DFT results

perovskite-type GdScO₃, pseudomorphic (001) layer, biaxial strain ε_∥ = +3%, Cc; r2SCAN+rVV10 (remark: not checked against measurements); ⟨Gd–X⟩ bond length: 2.331 angstrom; minimum first-shell bond length R_min of Gd: 2.263 angstrom; effective CN of Gd atoms: 5.8; maximum Gd displacement from the ideal position: 0.61 angstrom; ⟨Sc–X⟩ bond length: 2.116 angstrom; minimum first-shell bond length R_min of Sc: 2.056 angstrom